Computed values

According to r²SCAN, Zn substituting for Al at the (101)[010] symmetric tilt grain boundary in θ-CuAl2 (1.08 solute atoms per nm²) (remark: a lower structure of the clean boundary exists) has a shortest Zn-Cu distance of 2.42 Å, a shortest Zn-Al distance of 2.61 Å, a Bader charge of the Zn solute of -0.36 e and an expansion normal to the boundary, relative to the clean one of -0.02 Å.